formula, symmetry, system, functional, remark, result
RhCuAl4, "Cmmm, no. 65", pressurized to 10 GPa, PBEsol, -, density of states within about 0.2 eV of the Fermi energy 0.383 states/eV per atom
CdI2-type platinum diselenide, -, "biaxial ε∥ = -2%, (0001) plane", optB88-vdW, doubtful: it relaxed to a cell whose proportions differ from the given one's by over 8%, density of states within about 0.2 eV of the Fermi energy 0.084 states/eV per atom; E_strained − E_unstrained 7.521 meV atom⁻¹; average in-plane stress (tensile positive) -2.945 GPa
Pb2SSe, "Amm2, no. 38", -, rev-vdW-DF2, -, unit-cell parameter a 4.366 Å; b lattice parameter 4.208 Å; lattice parameter c 11.85 Å; ρ 8.016 g/cm^3; mean NN distance 2.770 Å
Ti2Cl3I3, Amm2, +0.5% uniaxial strain along [100], PBE+D3(BJ), -, largest single-site spin moment (m_max) 0.137 μ_B; E_strained − E_unstrained 0.013 meV atom⁻¹; uniaxial stress (tension positive) 0.273 GPa